First-principles data

At the r2SCAN+rVV10 level, an S atom (in F4S, which has no bond to the surface; bonded to 4 F) of reacted SF6 (split into F4S (with no bond to the surface) and 2 × F (on Si)) on Si(100)(2×1) with 0.5 ML OH and 0.5 ML H paired on each dimer, with OH confined to one side of the row (surface coverage 0.85 nm⁻²) (remark: other products may be lower) shows a shortest bond length S-F of 1.56 Å, a longest bond length S-F of 1.77 Å and a height above the adsorbate-free surface's top heavy atom of 1.6 Å. According to r2SCAN+rVV10, an S atom (in F3S; bonded to 3 F, and to Ni of the surface) of reacted SF6 (split into F3S (on Ni) and 3 × F (on Si)) on clean NiSi(010) surface (indexed in Pnma with b as the shortest axis) (surface coverage 0.89 nm⁻²) (remark: the thin slab distorts; the surface is metastable, as it has a lower form; other products may be lower) has a shortest bond length S-F of 1.57 Å, a longest bond length S-F of 1.59 Å, a bond length S-Ni (to the surface) of 1.94 Å and a height above the adsorbate-free surface's top heavy atom of 2.2 Å. At the r2SCAN+rVV10 level, an S atom (in F3S, which has no bond to the surface; bonded to 3 F) of reacted SF6 (split into F3S (with no bond to the surface) and 3 × F (on Ru)) on Ru(0001), with a quarter layer of O in hcp hollows (2×2) (coverage 0.99 per nm²) (remark: other products may be lower) shows a shortest bond length S-F of 1.55 Å, a longest bond length S-F of 1.58 Å and a height above the adsorbate-free surface's top heavy atom of 2.1 Å.